formula  symmetry  case  method  result
In3Sc2N5  C2/m  +2% uniaxial strain along [001]  AK13  hole effective mass m_h* harmonically averaged over directions 0.533 m₀
AuH6Ta  R-3m, rhombohedral  -  r²SCAN  formation energy per atom 0.46 eV per atom
GaHg2LiTe4  I-42m, tetragonal  -  PET-OMat-S (machine-learned potential)  lowest zone-center optical phonon frequency (negative if imaginary) 25.90 cm-1
Co3FeMnNi3  Cccm, orthorhombic  biaxially strained by +2% in the (001) plane, cell otherwise fixed  r²SCAN  net magnetization 1.75 μB per atom